Computed values

compound  space group  system  method  remark  result
Mn1 O4 V1  P2_1/c, no. 14  -  DFT (PBE)  -  density of states within about 0.4 eV of the Fermi level 0.364 states/eV per atom; spin polarisation near the Fermi level 50.36 %; largest spin moment on one atom 3.048 μB
ordered NiP0.5As0.5  P-6m2, no. 187  (11-20)-oriented surface, film 3.5 angstroms in thickness  DFT (PBEsol)  -  density of states within about 0.2 eV of the Fermi level 0.518 states/eV per atom
Ge2 Na6 Zn1  C2/m, no. 12  -  r2SCAN meta-GGA  -  shortest distance between two atoms 2.386 Å
GaAl2As3  Imm2  -  GFN1-xTB (tight binding)  -  shear modulus (Hill average) 28.65 GPa; Young's modulus (Hill average) 74.61 GPa
Ge1 Pd2 Pt1 Si3 Ti1  Pm, no. 6  -  DFT (PBE)  doubtful: it includes the strain energy of another functional's geometry  energy of mixing from TiPt3Si3Ge and TiPd3Si3Ge in the Pm structure 17.73 meV/atom
ordered InSe0.5S0.5  P-3m1, no. 164  two-dimensional structure, N = 2 layers  PBEsol+D3(BJ)  -  electron affinity 4.6 eV
ordered Ga0.5Al0.5N  P3m1, no. 156  (11-20)-oriented surface, film 9.4 angstroms in thickness  PBE+D4  doubtful: it includes the strain energy of another functional's geometry  surface energy 2.4 J/m²
Ca1 Cd1 H4 O4  -  neutral H vacancy (site 1 of 2) in a sheet, 20-atom supercell  RPBE  doubtful  electron affinity 4.3 eV